{"formula": "Co", "sg": "P6_3/mmc", "case": "relaxed shear on the (0001) plane in the [1-100] direction at a fixed hydrostatic pressure of −2 GPa, stress and strain measured from equilibrium at that pressure", "xc": "DFT (r2SCAN)", "true (Cauchy) shear stress when sheared by 1.4% [GPa]": 1.24, "true (Cauchy) shear stress when sheared by 2.4% [GPa]": 1.45, "true (Cauchy) shear stress when sheared by 3.5% [GPa]": 1.97, "true (Cauchy) shear stress when sheared by 5.2% [GPa]": 2.78, "true (Cauchy) shear stress when sheared by 6.1% [GPa]": 3.10, "true (Cauchy) shear stress when sheared by 7% [GPa]": 3.36}
{"formula": "GaN", "sg": "F-43m", "case": "(111)[1-10] shear loading, all other σij = 0", "xc": "DFT (r2SCAN)", "true (Cauchy) shear stress when sheared by 38.5% [GPa]": 18.1, "true (Cauchy) shear stress when sheared by 42% [GPa]": 16.6}